First-principles data

dried amorphous SiO2, with strained, exposed Si and 1.4 free OH per nm², O atom (in CO2; bonded to C, and to Si of the surface) of reacted CO2 (inserted into a surface Si-O bond), coverage 0.69 per nm² by HSE06 ΔSCF on r2SCAN+rVV10 geometries (remark: its lab check passed, but had no case like this; one small patch, and a learned potential made the glass; the surface is metastable, as it has a lower form; other products may be lower) -> core-level O 1s binding energy (from the vacuum level of the adsorbate-free surface, calibrated to one measured line) 539.01 eV, core-level O 1s binding-energy shift (relative to the substrate's own line) 0.85 eV
hydroxylated m-HfO₂(001) slab with 7.6 bridge-bonded OH per nm² of surface by r2SCAN ΔSCF on r2SCAN+rVV10 geometries (remark: its lab check passed, but had no case like this) -> core-level O 1s binding energy (interior line, about 5 Å deep, from the vacuum level, calibrated to one measured line) 535.30 eV